* ZrO₂(100) surface in P4₂/nmc, 7.2 Å thick: HSE06@PBE E_vac − E_CBM 1.71 eV [experiment: ZrO2 (phase not stated): electron affinity 2.5 eV]
* beta-Si3N4 in P63/m, (0001) surface, 4.4 Å film: GGA-PBEsol E_vac − E_CBM 4.75 eV [experiment: Si3N4 (amorphous): electron affinity 2.1 eV]
* ordered CdS₀.₅Se₀.₅(11-20) surface in P3m1, 8.4 Å thick: GGA-PBEsol E_vac − E_CBM 4.28 eV
* ordered Sc₀.₅Al₀.₅N(11-20) surface in P3m1, 10.0 Å thick: LDA E_vac − E_CBM 2.38 eV
* 3R-MoS2 in R3m, sheet, 3 layers: GGA-PBE (remark: doubtful) E_vac − E_CBM 4.10 eV [experiment: MoS2 (P63/mmc): electron affinity 4 eV]
* InAl₂As₃(010) surface in Imm2, 12.4 Å thick: HSEsol E_vac − E_CBM 4.12 eV
* γ-AlH₃(010) surface, 11.1 Å thick: r²SCAN E_vac − E_CBM 3.16 eV
* Al₃As₂Sb(11-20) surface in P3m1, 6.2 Å thick: r2SCAN+rVV10 E_vac − E_CBM 4.97 eV
* BiSbSeTe₂ in C2/m, two-dimensional crystal, layer count 1: PBE+D3(BJ) E_vac − E_CBM 4.36 eV
* MgO(001) surface, 8.4 Å thick: HSE06@PBE E_vac − E_CBM 1.35 eV [experiment: MgO (rocksalt, Fm-3m): electron affinity 0.85 eV (300 K)]
* GaN, (10-10)-oriented slab, thickness of about 8 Å, with substitution of the outermost Ga by In: PBE0@PBE E_vac − E_CBM 3.99 eV
* 2H-LiNbS₂(10-10) surface, 14.4 Å thick: GGA-PBE E_vac − E_CBM 4.50 eV
* WSTe in R3m, two-dimensional crystal, layer count 2: HSE06 (remark: doubtful) E_vac − E_CBM 2.91 eV
* chalcopyrite ZnSnP2 in I-42d, (110) surface, 7.9 Å film: PBE+D3(BJ) E_vac − E_CBM 4.47 eV [experiment: ZnSnP2 (chalcopyrite, I-42d): electron affinity 4.25 eV]
* ordered In₀.₅Ga₀.₅Se in P6₃mc, two-dimensional crystal, layer count 3: r2SCAN+rVV10 (remark: doubtful) E_vac − E_CBM 4.22 eV
* SnHfO₃, two-dimensional crystal: MS2 E_vac − E_CBM 2.09 eV
* HfZrS4 in P2/m, sheet, 1 layer: LDA E_vac − E_CBM 5.46 eV
* cubic BaF₂(111) surface in Fm-3m, 18.0 Å thick: GGA-PBE E_vac − E_CBM 1.14 eV
* MgCl₂ in Pmma, two-dimensional crystal, layer count 2: HSE06 E_vac − E_CBM 2.61 eV
* InGaAlAs₃(10-10) surface in P6₃mc, 7.1 Å thick: HSE06@PBE E_vac − E_CBM 3.62 eV
* MgFeF₄, (100)-oriented slab, ~10 Å thick ({110} of the parent tetragonal lattice), outermost F replaced by H: r²SCAN E_vac − E_CBM 4.63 eV
* Cu2O in Pn-3m, (111) surface, 9.8 Å film: revPBE E_vac − E_CBM 4.02 eV [experiment: Cu2O (Pn-3m): electron affinity 3.1 eV (approximate value)]
* Ge₂BiSbTe₅(010) surface in Cm, 12.3 Å thick: GGA-PBE E_vac − E_CBM 4.02 eV
* beta-PbO in Pbcm, sheet, 2 layers: HSEsol E_vac − E_CBM 2.15 eV